Compound; Space group; Functional; Remark; Formation enthalpy [eV/atom]
SrCo2Sb2; I4/mmm, #139; BEEF-vdW; doubtful: it includes the strain energy of another functional's geometry; -0.33